* BaLaO2I [P21/m]: r2SCAN+rVV10 DOS effective mass md* of the conduction band 0.46 mₑ, effective density of states in the conduction band at 300 K 7.7e+18 per cm³, energy distance from the lowest conduction band to the next 0.49 eV, hole mass 3.0 mₑ, density of states effective mass of holes 6.8 mₑ, effective density of states in the valence band at 300 K 4.5e+20 per cm³
* Ca2MnP2 [Ibam]: DFT (r2SCAN) VB1–VB2 splitting in the spin channel of the VBM 0.07 eV
* thallium cerium neodymium sulfide (Tl3Ce2NdS6) [C2/m]: r2SCAN+rVV10 formation energy -1.68 eV per atom
* SeOF2 [Pca21]: r2SCAN+rVV10 shortest Se–O bond length 1.62 Å, shortest Se–F bond length 1.73 Å